## rock salt ZnO with Mn on 4.17% of the cation sites, stress-free, one quasi-random Zn46Mn2O48 cell
r²SCAN+rVV10 results
remark: this method missed its lab check
relative energy with respect to the wurtzite phase: 143.5 meV per formula unit

## zinc-blende-type GaN alloyed with Sr and Hf at cation fractions of 12.5% and 12.5%, respectively, cell and ions relaxed to zero stress, single Ga$_{36}$Sr$_{6}$Hf$_{6}$N$_{48}$ SQS cell
DFT-LDA results
remark: not checked against measurements; sensitive to the k-mesh or electronic state
relative energy with respect to the wurtzite phase: 35.4 meV per formula unit

## rock salt-type AlN:B,Gd (8.33% B, 8.33% Gd, relative to all cations), cell and ions relaxed to zero stress, single Al$_{40}$B$_{4}$Gd$_{4}$N$_{48}$ SQS cell
GGA-PBEsol results
remark: the same calculation in r2SCAN+rVV10 missed its lab check
relative energy with respect to the wurtzite phase: 285.0 meV per formula unit

## AlN:Ga,Lu (16.7 and 16.7 cat%, respectively), layered hexagonal structure with the layers fixed flat, cell and ions relaxed to zero stress, single Al$_{32}$Ga$_{8}$Lu$_{8}$N$_{48}$ SQS cell
r²SCAN+rVV10 results
remark: not checked against measurements
relative energy with respect to the wurtzite phase: 237.1 meV per formula unit